Calculated properties

We ran GGA-PBEsol on GaN (P63mc, no. 186) (wurtzite-type, equal biaxial tensile strain parallel to (0001), out-of-plane lattice parameter optimized) and found that its true stress averaged over the two in-plane directions at ε_biax = 12% is 29.8 GPa, its true stress averaged over the two in-plane directions at ε_biax = 14% is 30.9 GPa and its true stress averaged over the two in-plane directions at ε_biax = 14.5% is 30.8 GPa.

We ran r²SCAN on Ga2O3 (C2/m, no. 12) (β-Ga2O3 prototype, lattice parameters b < c < a, monoclinic angle β = 104°, equal biaxial tensile strains in (010), σ⊥ = 0) and found that its true stress averaged over the two in-plane directions at ε_biax = 0.8% is 2.93 GPa, its true stress averaged over the two in-plane directions at ε_biax = 2% is 7.11 GPa, its true stress averaged over the two in-plane directions at ε_biax = 4% is 13.4 GPa and its true stress averaged over the two in-plane directions at ε_biax = 6% is 18.6 GPa.

We ran RPBE on Cu (Fm-3m, no. 225) ((111) biaxial tension, equal in-plane strains, zero out-of-plane normal stress) (remark: past the first instability in r2SCAN) and found that its true stress averaged over the two in-plane directions at ε_biax = 12% is 12.4 GPa, its true stress averaged over the two in-plane directions at ε_biax = 14% is 12.6 GPa, its true stress averaged over the two in-plane directions at ε_biax = 16% is 12.4 GPa and its true stress averaged over the two in-plane directions at ε_biax = 18% is 12.0 GPa.

When GaAs (F-43m) (in biaxial tension in (100), equal strains in the plane, free along its normal) is calculated with r²SCAN, the true stress averaged over the two in-plane directions at ε_biax = 22% is 11.7 GPa, the true stress averaged over the two in-plane directions at ε_biax = 22.5% is 11.6 GPa and the true stress averaged over the two in-plane directions at ε_biax = 23% is 10.1 GPa.